MACE-MPA-0 (machine-learned potential) run on ScMnSi in P4/nmm, tetragonal finished: c44 = 63.27 GPa, Poisson's ratio (Hill) = 0.252
r2SCAN+D3(BJ)-ATM run on YScN2 in C2/m, monoclinic, oxygen-on-nitrogen substitution (next to 5 Sc and 1 Y), substitution level 1/16 finished: calculated maximum gap around the Fermi energy = 0.571 eV, calculated E_LUMO − E_HOMO = 0.000 eV
r²SCAN run on Mg7Pd2Ag in P3m1, (11-20) surface, 4.6 Å film finished: vacuum work function = 3.6 eV
HSE06 run on Zr4FeAg in P4/mcc, (101) surface, 8.4 Å film finished: vacuum work function = 3.4 eV
PBEsol run on PbSn2HgSe4 in P2/m, monoclinic finished: density of states within about 0.4 eV of the Fermi energy = 0.311 states/eV per atom
vdW-DF2 run on Zr8CN2 in C2/m (remark: doubtful: it includes the strain energy of another functional's geometry) finished: formation energy per atom = -0.8 eV atom⁻¹
HSE06 run on PbSnTe2 in R3m finished: unit-cell edge length a = 4.446 Å, lattice parameter c = 24.45 Å, density = 6.917 g cm⁻³, average nearest-neighbor distance ⟨d_NN⟩ = 3.064 Å, smallest interatomic separation = 3.031 Å
r2SCAN-L run on Mg3Hf2TiPd6 in Cmmm, orthorhombic (remark: doubtful: the cell and its end members may not have kept one structure) finished: energy relative to the composition-weighted average of MgHfPd2 and MgTiPd2 in their P4/mmm forms = 1.318 meV/atom